1. intermetallic MnFePt2 in Pmmm: r2SCAN meta-GGA volume 14.3 Å³/atom
2. CaCo2B2 (calcium cobalt boride) in I4/mmm: r2SCAN meta-GGA volume 12.3 Å³/atom